r2SCAN ΔSCF on r2SCAN+rVV10 geometries gives an S atom (bonded to 4 Mo of the surface) of reacted SO2 (split into 2 × O (on Mo) and S (on Mo)) on adsorbate-free Mo (110) facet (coverage 0.89 per nm²) (remark: not checked against measurements; other products may be lower) a S 2p3/2 BE shift from S with 2 bonded O neighbors in SO2 vapor (WF of the adsorbate-free surface added) of -8.61 eV, an initial-state S 2p3/2 binding energy shift (vs. S bound to 2 O in gaseous SO2, work function of the adsorbate-free surface added) of -3.82 eV and a final-state (FS) term of the S 2p3/2 CLS (ref. S bound to 2 O in SO2 gas, adsorbate-free surface WF added) of -4.79 eV.